| formula | space group | functional | formation enthalpy [eV/atom] |
|---|---|---|---|
| Ga2AlIn2N5 | R3m | DFT-PBEsol | -0.43 |